Measurements on Pa (phase not stated) find a band gap of 0 eV (metallic, no gap). Calculations on Pa (space group Fm-3m) with r²SCAN yield a bandgap calculated with spin–orbit coupling (SOC) of 0.00 eV.

Calculations on Mn2Pd5Pt (space group Pbam) with r²SCAN yield a bandgap calculated with spin–orbit coupling (SOC) of 0.00 eV.

Calculations on Pt2PdSb (space group P4/mmm) with r²SCAN yield a bandgap calculated with spin–orbit coupling (SOC) of 0.00 eV.

Calculations on ScMg2Au4Al (space group R-3m) with r²SCAN yield a bandgap calculated with spin–orbit coupling (SOC) of 0.00 eV.

With r²SCAN, we obtain for LaPt2Al (space group Pnma) a bandgap calculated with spin–orbit coupling (SOC) of 0.00 eV.

With HSE, we obtain for HgTlPbAs (space group P3m1) a bandgap calculated with spin–orbit coupling (SOC) of 0.00 eV.

With r²SCAN, we obtain for PdPt4Ag4 (space group I4/mmm) a bandgap calculated with spin–orbit coupling (SOC) of 0.00 eV.

Calculations on SrIrPdSn2 (space group P4/nmm) with r²SCAN yield a bandgap calculated with spin–orbit coupling (SOC) of 0.00 eV.

Calculations on TiSnS2 (space group P63/mmc) with r²SCAN yield a bandgap calculated with spin–orbit coupling (SOC) of 0.00 eV.

With r²SCAN, we obtain for CaPtGe2 (space group Cmcm) a bandgap calculated with spin–orbit coupling (SOC) of 0.00 eV.

Calculations on Mg2SnS (space group R-3m) with r²SCAN yield a bandgap calculated with spin–orbit coupling (SOC) of 0.00 eV.

With r²SCAN, we obtain for Nb4Ir3Pt (space group P2/m) a bandgap calculated with spin–orbit coupling (SOC) of 0.00 eV.

With r²SCAN, we obtain for Sc2Pt3Ge2 (space group Pbam) a bandgap calculated with spin–orbit coupling (SOC) of 0.00 eV.

Calculations on TiAuGa (space group Immm) with r²SCAN yield a bandgap calculated with spin–orbit coupling (SOC) of 0.00 eV.

Calculations on BiTaS4 (space group C2/m) with HSE yield a bandgap calculated with spin–orbit coupling (SOC) of 0.00 eV.

With r²SCAN, we obtain for Fe2NiPt5 (space group Pbam) a bandgap calculated with spin–orbit coupling (SOC) of 0.00 eV.